First-principles data

Sr3Be3SbAs2H3 [R3] / PET-OMAD-S (machine-learned potential) / isotropic aggregate VS: 3.024 km/s / elastic Debye temperature θD: 388.9 K
magnesium cadmium mercury telluride MgCd2HgTe4 [Amm2] / DFT (PBEsol) / isotropic aggregate VS: 1.510 km/s / elastic Debye temperature θD: 156.0 K
MgSbTe2Br [C2/m] / DFT (PBEsol) / isotropic aggregate VS: 1.700 km/s / elastic Debye temperature θD: 179.6 K
lanthanum yttrium copper oxide LaY2Cu3O6 [C2/m] / DFT (PBEsol) / isotropic aggregate VS: 2.470 km/s / elastic Debye temperature θD: 330.1 K
indium chromium nitride In2CrN3 [C2/m] / DFT (PBEsol) / isotropic aggregate VS: 3.736 km/s / elastic Debye temperature θD: 549.6 K
Sc6Si2Te3Se [C2] / PET-MAD-S 1.6 (machine-learned potential) / isotropic aggregate VS: 3.104 km/s / elastic Debye temperature θD: 358.2 K
strontium copper palladium chloride Sr2CuPdCl8 [Fmmm] / DFT (PBEsol) (remark: not the ground state) / isotropic aggregate VS: 1.882 km/s / elastic Debye temperature θD: 217.4 K
Mg2CdHgZnSe5 [Cm] / r2SCAN meta-GGA / isotropic aggregate VS: 1.867 km/s / elastic Debye temperature θD: 209.2 K